Computed values

Formula; Symmetry; Case; Method; Result
Zr₂TiSe₃Te₃; Cm, no. 8; Se-site Bi (next to 3 Zr), on 1 of 9 sublattice sites; HSE06+D3(BJ); ΔE_sub 2.50 eV
CsRb2BiF6; R3; -; DFT-HSE06; "calculated maximum bandgap in the neighbourhood of the Fermi energy 6.201 eV; calculated energy of the lowest unoccupied state relative to the highest occupied state 6.201 eV"
AuCu2Sn3; R-3; -; DFT-PBEsol; ΔH_f -0.12 eV atom⁻¹
Ti₂SnPtSe₈; C2/m, no. 12; two-dimensional (2D) nanosheet, 2 monolayers; rev-vdW-DF2; electron affinity 5.51 eV